Calculated properties

ordered In0.25Ga0.75P in No. 156 / PBEsol / electron band mass: 0.16 m_0
ordered Hf0.25Ti0.75O2 in No. 8 / PBEsol / electron band mass: 0.68 m_0